r²SCAN+rVV10 run on bare W(110), N atom (bonded to 2 C and Ta, and to W of the surface; one of 3 alike) of intact adsorbed Ta(NMe2)5, coverage 0.88 per nm² (remark: partly dissociated, with a bond stretched by over 18%; at best metastable, as a reacted form is lower) finished: bond length N-C = 1.46 Å, bond length N-Ta = 2.17 Å, bond length N-W (to the surface) = 2.30 Å, height above the adsorbate-free surface's top heavy atom = 2.4 Å